Simulation summary

Sr<sub>2</sub>AgAu<sub>3</sub>Sn<sub>4</sub> (P-4m2) by r²SCAN => width of the energy range where the principal components of Re ε differ in sign 0.00 eV, mean imaginary dielectric constant ε₂ due to interband transitions at wavelengths of 800 to 2500 nm 27
NiRh<sub>2</sub>Ir<sub>3</sub> (C2/c) by r²SCAN => average Bader volume of Ni 10.2 Å3, average Bader volume of Rh 13.3 Å3, average Bader volume of Ir 14.8 Å3
GdBe<sub>2</sub>B<sub>4</sub>O<sub>8</sub>(BO<sub>3</sub>) (Pna2<sub>1</sub>) by HSE => calculated energy gap 7.05 eV
Cs5PtSb2 (R-3m) by r²SCAN+rVV10 => saturation magnetization 0.033 T, degree of spin polarisation at the Fermi energy -88 %
BaSr<sub>3</sub>Pu<sub>2</sub>N<sub>6</sub> (C2/m) by r²SCAN => V<sub>zz</sub> at the Ba nucleus -36.4 ×10²¹ V/m², EFG asymmetry parameter η at the Ba site 0.27, Ba quadrupolar coupling constant C<sub>Q</sub> (absolute value) 208 MHz, highest NQR transition frequency for Ba 105 MHz
Ti3GaC (P2/m) by r²SCAN => Ti-3d N(E<sub>F</sub>) per eV per Ti atom 0.85, Ga-4s N(E<sub>F</sub>) per eV per Ga atom 0.007, Ga-4p N(E<sub>F</sub>) per eV per Ga atom 0.086, C-2p N(E<sub>F</sub>) per eV per C atom 0.039
MoPd<sub>2</sub>Au (R-3m) by r²SCAN => average Bader volume of Mo 14.2 Å3, average Bader volume of Pd 15.5 Å3, average Bader volume of Au 17.3 Å3
U<sub>2</sub>HfSe<sub>6</sub> (C2/m) by r²SCAN+rVV10 => nearest-neighbour Hf–Se distance 2.66 angstrom, nearest-neighbour U–Se distance 2.82 angstrom